substitutional Al_Ti at the 180° domain boundary on (100) in tetragonal PbTiO3, with a and b clamped to SrTiO3, charge -1, defect at (0.5, 0.5, 0.5) of the non-polar parent's cell, one defect per 65 Å² of wall, wall moving held flat | r²SCAN+rVV10 (remark: not checked against measurements; uncorrected for its images' field, which can attract the wall) | barrier for the wall to step through the defect (easier direction) 0.218 eV | barrier for the wall to step through the defect (harder direction) 0.218 eV | highest overall climb for the wall to pass the defect (easier direction) 0.438 eV | highest overall climb for the wall to pass the defect (harder direction) 0.439 eV